Simulation summary

cubic Y$_{2}$Fe$_{2}$O$_{7}$ (Fd$\bar{3}$m)
functional: r2SCAN+U
avg. Bader vol. (Y): 11.9 Å^3
avg. Bader vol. (Fe): 7.0 Å^3
avg. Bader vol. (O): 12.5 Å^3